First-principles data

C at the asymmetric 61.9° grain boundary (1 -5 5)/(-7 -1 1) (Σ17) in bcc Mo, lowest arrangement found, 2.82 solute atoms per nm²
functional: r²SCAN
nearest-neighbor C-Mo distance (shortest): 2.11 Å
mean Bader charge Q_B per C impurity atom: -1.54 e
average volume of the Voronoi polyhedra around the C solute atoms: 10.6 Å^3